Simulation summary

With RPBE//rev-vdW-DF2, we obtain for the dissociation of adsorbed RhCl(PF3)2 to adsorbed RhCl(PF3) and PF3 on the Rh(211) surface with NH preadsorbed at a coverage of 7.9 nm⁻² (1.78 nm² surface supercell) (remark: an adsorbed state may be short-lived; it may split as it lands; the saddle has no imaginary mode on a rigid slab) an activation barrier from the adsorbed reactant of 1.10 eV.

Calculations on the polar orthorhombic Pca21 phase of ZrO$_2$ codoped with nitrogen on 3.12% and fluorine on 3.12% of the anion sites (zero stress, Zr$_{32}$O$_{60}$N$_2$F$_2$ supercell, homogeneous switching with the polar and spacer layers exchanging roles) with r2SCAN+rVV10 yield a volume per cation site (at the transition state) of 34.27 Å³ and a calculated band gap (at the transition state) of 3.94 eV.

With r2SCAN+rVV10//rev-vdW-DF2, we obtain for the reaction SiH4* → SiH3* + H* on Co/Si-terminated CoSi(100) precovered with 1.9 (Cp) per nm² (1.56 nm² cell) (remark: the same calculation in rev-vdW-DF2 missed its lab check on clean surfaces' barriers; the slab's lower magnetic state isn't used; the clean surface's value is doubtful; the clean surface's cell may differ in width) an energy of the transition state less that on the clean surface, both relative to the gas of 0.00 eV.

Calculations on the 4H polytype of SiC (P6₃mc) with beryllium substituted for 2.78% of its silicon atoms (1.3×10²¹ dopants per cm³) (ordered neutral h-site dopants, 4 C neighbors, undoped-host lattice (r2SCAN), site sym. 3m, w/o SOC) with r2SCAN meta-GGA (remark: the same calculation in HSE06 missed its lab check; another form is close in energy, and other methods may prefer it) yield a calculated change in the band gap (undoped host with as many holes in jellium) of 0.066 eV, an optical effective mass (undoped host with as many holes in jellium) of 1.14 m_e and a unscreened plasma energy (undoped host with as many holes in jellium) of 1.81 eV.

Calculations on the band of the bend of CH bonded to two C and Ru (the 2nd highest in wavenumber of 6 such; one mode per cell) at the reacting site after the step RuCp2 → Ru(C5H5)* + C5H5* on pristine Cu(111) (supercell cross-section 0.9 nm²) with DFT (PBEsol) (remark: not checked against measurements; the product may have lower forms) yield an infrared intensity (per cell, field normal to the surface) of 0.0 km/mol.

With r2SCAN meta-GGA, we obtain for copper dialuminide (CuAl$_2$) in I4/mcm (C16-type structure, fully relaxed shear deformation in the (110)[001] system) a shear modulus (at small strain) of 39 GPa.

Calculations on the reaction O-H* + (O)2Zr(NMe2)2* → (O)3Zr(NMe2)* + HNMe2 (later ligand exchange; following O-H* + Zr(NMe2)4 → O-Zr(NMe2)3* + HNMe2 and then O-H* + O-Zr(NMe2)3* → (O)2Zr(NMe2)2* + HNMe2; the grafted Zr is bonded to three O of the surface) on hydroxylated monoclinic HfO2(001), with 7.6 bridging OH per nm² (1.06 nm² cell) with HSE06-D3(BJ)//r2SCAN+rVV10 (remark: r2SCAN+rVV10 missed its lab check on barriers; may be largely strain) yield an activation barrier of 0.77 eV, a reverse barrier (from the adsorbed products) of 1.17 eV and an overall barrier (largest rise from any state to a later one, desorption included) of 1.18 eV.

With ωB97M-V/C-PCM//B3LYP-D4, we obtain for H$_2$O$_2$-induced Si–Ge bond oxidation with F⁻ participation in aqueous medium for a cluster mimicking SiGe (Si(OH)$_3$-GeH$_3$) (alternative pathway (not the lowest found), stepwise oxidation, +3 explicit H2O, 1 M etchant preassociated) (remark: this method missed its lab check; ωB97M-V's barriers for Ge and SiGe are far above those from measured etch rates) a Gibbs energy barrier at 25 °C (largest rise from the reactants or any minimum reached first) of 61.8 kJ/mol.